| Formula | Space group | Case | Theory | Lattice constant c [Å] | Density [g/cm³] | Mean distance to the nearest neighbour [Å] | Shortest distance from N to its first shell of neighbours [Å] | Longest distance from N to its first shell of neighbours [Å] | Strain normal to the (10-10) plane [%] |
|---|---|---|---|---|---|---|---|---|---|
| trigonal InGa₂N₂As | P3m1 | biaxial ε_∥ = +1.2%, (101̄0) plane | r2SCAN meta-GGA | 8.953 | 5.994 | 2.051 | 1.939 | 2.190 | -0.899 |